| crystal | system | functional | remark | result |
|---|---|---|---|---|
| m-HfO₂(1̄11) bearing 2.3 nm⁻² terminal and 2.3 nm⁻² bridging OH, then with Cl substituted for OH at 3.1 nm⁻² | recoil ejection of HfCl2 from the surface, single trajectory, E_recoil = 18.42 eV, HfCl₂ with its bridging ligands kicked collectively along the outward normal, 5 Hf–O + 3 Cl–Hf bonds to the surface, Hf depth 1.83 Å below the top atom, cell area 1.31 nm², 0 K, leaving fragment = kicked atoms + ligands still attached − any lost | r2SCAN molecular dynamics | - | height gained by the departing fragment at t = 152.8 fs 3.51 Å; height gained by the departing fragment at t = 203.8 fs 4.00 Å; height gained by the departing fragment at t = 268.3 fs 4.51 Å |
| non-crystalline Al₂O₃ with OH, rearranged, then with added HF at an areal density of 3.6 nm⁻² | recoil ejection of AlF from the surface, single trajectory, E_recoil = 24.94 eV, AlF with its bridging ligands kicked collectively along the outward normal, 5 Al–O + 1 F–Al bonds to the surface, Al depth 3.63 Å below the top atom, cell area 1.11 nm², 0 K, leaving fragment = kicked atoms + ligands still attached − any lost | r2SCAN molecular dynamics | a learned potential made the glass | height gained by the departing fragment at t = 5.34 fs 0.54 Å; height gained by the departing fragment at t = 11.06 fs 1.06 Å; height gained by the departing fragment at t = 17.29 fs 1.58 Å; height gained by the departing fragment at t = 24.1 fs 2.08 Å; height gained by the departing fragment at t = 31.44 fs 2.55 Å; height gained by the departing fragment at t = 40.92 fs 3.07 Å |